According to r²SCAN, Be₂SiGePSbAs₂ in P1 has an energy relative to the composition-weighted average of Be₂Ge₂PSbAs₂ and Be₂Si₂PSbAs₂ in their P1 forms of -1.775 meV/atom.